First-principles data

With HSE06 hybrid DFT, we obtain for CoPO4 (Pnma) a high-frequency relative permittivity of 4.18, a refraction index of 2.04, an optical birefringence of 0.352, a sub-bandgap reflectance of 0.118 and an electronic polarizability volume of 8.23 Å³ per formula unit.
Calculations on KCu2H3P2O8F2 (C2/m) with PBEsol+U (remark: has imaginary modes) yield a high-frequency relative permittivity of 2.84, a refraction index of 1.69, an optical birefringence of 0.113, a sub-bandgap reflectance of 0.065, an electronic polarizability volume of 18.0 Å³ per formula unit and a highest polar longitudinal optical phonon frequency of 3607 cm^-1.